dissociation of adsorbed SiH2I into adsorbed SiHI and adsorbed H on the Si-terminated (021) surface of C49-TiSi2 (indexed with a < c < b) / harmonic transition-state theory on rev-vdW-DF2 (remark: this method missed its lab check on barriers) / log10 of the forward rate constant in s⁻¹ (200 °C) 10.6 / log10 of the forward rate constant in s⁻¹ (300 °C) 11.0 / log10 of the forward rate constant in s⁻¹ (400 °C) 11.4 / log10 of the backward rate constant in s⁻¹ (300 °C, per site at unit coverages) 8.8